compound  case  theory  remark  result
α-cristobalite SiO2(101) with 4.9 single silanols per nm²  etch step (*O)2SiF2 + HBr(g) → (*O)SiBrF2 + *OH (HBr breaking the Si-O back bond; once the site has reacted with 1 HF), 1.63 nm² cell  r2SCAN+rVV10  -  length of the new Si-Br bond in the product 2.18 Å; length of the new O-H bond in the product 0.96 Å
Si(111) surface with each topmost Si atom capped by a single OH  etch step (*Si)3Si(OH) + HBr(g) → (*Si)3SiBr + H2O(g) (HBr replacing OH), cell area 1.15 nm²  r2SCAN+rVV10  -  length of the new Si-Br bond in the product 2.28 Å
Si0.5Ge0.5(100) with each Si–Ge dimer capped by OH at Si and H at Ge, alternating sides along the row  etch step (*Ge)2(*GeH)Si(OH) + HBr(g) → (*Ge)2(*GeH)SiBr + H2O(g) (HBr replacing OH), central Si with r(Si–O) = 1.66 Å and r(Si–Ge) = 2.39, 2.39, 2.46 Å before reaction, scissile bond 1.66 Å, A_cell = 1.22 nm²  r2SCAN+rVV10  one random arrangement of the alloy  length of the new Si-Br bond in the product 2.25 Å